{"formula": "amorphous-phase InGaZnO₄", "case": "O atom (bonded to 2 Ga and 1 Zn; 3.18 Å from the defect) at an O vacancy with one H 4.0 Å away (charge -1; as H on metal; the missing O was bonded to 1 In, 1 Ga and 1 Zn; the metals nearest to the vacant site are Ga at 1.4 Å, In at 1.7 Å, Zn at 2.2 Å, Zn at 3.3 Å and In at 3.5 Å)", "xc": "DFT-r2SCAN", "remark": "not checked against measurements; a learned potential made the glass; metals trap two of the electrons, and in HSE06 such forms are almost never as stable as charge +1; without the cell's charged background, about 0.2 eV higher per unit of positive charge; with the core hole its sign may differ", "initial-state oxygen 1s core-electron binding energy minus its mean value in the film without defects [eV]": -0.78, "initial-state O 1s core-level binding energy shift relative to the same atom in the defect-free structure [eV]": 0.02}
{"formula": "Ru", "sg": "P63/mmc", "case": "cleavage through a sheet of Os on Ru sites in the (0001) plane, 3.95 Os per nm² or 1 per 4 primitive cells of the plane, neutral cell, cut between atomic planes 2.13 Å apart", "xc": "RPBE on rescaled r2SCAN geometries", "remark": "the same calculation in r2SCAN missed its lab check", "E_seg per Os atom (bulk → relaxed cleavage surface, negative values weaken cohesion) [eV]": 0.14, "relative change in relaxed cleavage energy compared with the pristine crystal [%]": 1.8}
{"formula": "O/H:Ge(100)-(2×1) (one H on every dimer atom, 6.3 O nm⁻²)", "case": "reaction H2O(g) → O(surface) + H2(g), cell area 1.28 nm²", "xc": "RPA@PBEsol//r2SCAN+rVV10", "remark": "r2SCAN+rVV10 missed its lab check on metals; a rebuilt layer, which a real surface needn't reach", "average reaction energy from zero to this coverage [eV]": -0.20}
{"formula": "β-Ga₂O₃", "case": "Hf–Li defect pair (Hf_{Ga}–Li_{Ga}), charge 0, spin 1/2, on the Ga site with 6 O at a mean 2.00 Å and the Ga site with 6 O at a mean 2.00 Å, about C1 symmetry, nucleus: O with 2 Ga at 1.90 to 2.06 Å and 1 Li at 2.13 Å, with the most spin", "xc": "r2SCAN on HSE06 geometries", "remark": "in a test radical the isotropic part was over 25% off the all-electron value", "¹⁷O hyperfine coupling (Axx + Ayy + Azz)/3 [MHz]": -95.1, "anisotropic part b of the ¹⁷O hyperfine interaction (A∥ = a_iso + 2b) [MHz]": -118}
{"formula": "HF-induced Si–Si bond breaking in the water-solvated silicon model cluster SiH₃-SiH₃", "case": "no explicit water beyond the model, etchant concentration 1 mol·L⁻¹, direct mechanism, no adduct formed", "xc": "DLPNO-CCSD(T)/CBS//B3LYP-D4 plus ωB97M-V/SMD solvation", "remark": "this method missed its lab check", "ΔG of the reactant complex vs. separated reactants (25 °C) [kJ mol⁻¹]": 17.2, "relative free energy of the transition state with respect to the separated reactants, Si-F forms, Si-Si breaks and H transfers, 25 °C [kJ mol⁻¹]": 200.9, "ΔG(separated reactants → product complex) at 25 °C [kJ mol⁻¹]": -87.2}
{"formula": "α-Ga2O3 (R-3c) with F on 1.04% of the O sites (6.5×10²⁰ cm⁻³)", "case": "periodic array of neutral dopants, at the undoped r2SCAN lattice, no spin-orbit coupling", "xc": "DFT-r2SCAN", "remark": "the same calculation in HSE06 missed its lab check", "calculated change in Eg on adding as many electrons to the undoped host in jellium [eV]": -0.009, "optical mass m_opt with the donors replaced by host atoms and jellium at the same free-electron count [mₑ]": 0.373, "unscreened plasma frequency of the undoped host with the same number of electrons in a jellium background [eV]": 1.55}
{"formula": "4H-SiC", "sg": "#186", "case": "vacancy–H defect pair (V_{C}–Hᵢ), quasi-cubic C site, spin moment 1 μB in charge state 0 and 0 μB in charge state -1", "xc": "DD-r2SCAN", "remark": "such values missed their lab check", "vertical emission energy for radiative electron capture at charge state 0 [eV]": 0.25, "vertical absorption energy for exciting an electron from the defect at charge -1 to the conduction band [eV]": 1.17, "vertical optical emission energy, defect to valence band, charge -1 before capture [eV]": 2.33, "vertical optical transition energy for hole ionization at q = 0 [eV]": 3.25}
{"formula": "diamond cubic Si", "sg": "Fd-3m", "case": "Pt on Si's site next to S on Si's site, net spin 0 μB at charge +2 and 1 μB at charge +1", "xc": "DD-r2SCAN + one-dimensional multiphonon theory with HSE06 coupling", "remark": "the carrier changes its orbital on the way; such values missed their lab check badly, and real capture can be far faster", "direct nonradiative multiphonon hole capture cross section at T = 300 K, initial charge state +1 [cm²]": 7.2e-17}